First-principles data

An O atom (neighbours Ga at 1.90 Å (which has 5 O), Ga at 1.94 Å (5 O), Ga at 2.07 Å (5 O), In at 2.17 Å (5 O); 2.34 Å from the defect) at an O vacancy with one H 2.9 Å away (charge 0; as H on metal; the missing O was bonded to 3 In and 1 Ga; the metals nearest to the vacant site are In at 1.8 Å, In at 2.2 Å, Ga at 2.2 Å, In at 3.4 Å and In at 3.6 Å) in non-crystalline InGaZnO$_4$ was studied in HSE06 on r2SCAN geometries (remark: a learned potential made the glass; it may ionize in a larger cell; this form is never the stable one in HSE06), where its net s spin on the atom (in its PAW sphere) equals 0.008 electrons and its net p spin on the atom (in its PAW sphere) equals 0.044 electrons.